{"compound": "Cs₂TeBrClF₄", "space_group": "P2₁/c", "method": "derived from HSE06, and from the study of self-trapping (r²SCAN, with the carrier's self-interaction removed)", "calculated energy gap minus the level depth of the self-trapped hole polaron [eV]": 2.33}
{"compound": "Ca₁₀O₂₆P₆", "space_group": "P1", "method": "derived from HSE06, and from the study of self-trapping (r²SCAN, with the carrier's self-interaction removed)", "calculated energy gap minus the level depth of the self-trapped hole polaron [eV]": 1.58}
{"compound": "elpasolite Cs2NaScBr6", "space_group": "Fm-3m", "method": "derived from HSE06, and from the study of self-trapping (r²SCAN+rVV10, with the carrier's self-interaction removed)", "calculated energy gap minus the level depth of the self-trapped hole polaron [eV]": 2.59}
{"compound": "Rb₂O₂", "space_group": "Immm", "method": "derived from HSE06, and from the study of self-trapping (r²SCAN, with the carrier's self-interaction removed)", "calculated energy gap minus the level depth of the self-trapped hole polaron [eV]": 1.70}
{"compound": "K3SbO4", "space_group": "P-1", "method": "derived from HSE06, and from the study of self-trapping (r²SCAN+rVV10, with the carrier's self-interaction removed)", "calculated energy gap minus the level depth of the self-trapped hole polaron [eV]": 1.67}
{"compound": "NaAuS₂O₈", "space_group": "P2₁/c", "method": "derived from HSE06, and from the study of self-trapping (r²SCAN, with the carrier's self-interaction removed)", "calculated energy gap minus the level depth of the self-trapped hole polaron [eV]": 1.92}
{"compound": "Rb₂GeCl₄", "space_group": "Pnma", "method": "derived from HSE06, and from the study of self-trapping (r²SCAN+rVV10, with the carrier's self-interaction removed)", "calculated energy gap minus the level depth of the self-trapped hole polaron [eV]": 2.12}
{"compound": "Al₁₆O₂₃", "space_group": "C2", "method": "derived from HSE06, and from the study of self-trapping (r²SCAN+rVV10, with the carrier's self-interaction removed)", "calculated energy gap minus the level depth of the self-trapped hole polaron [eV]": 2.52}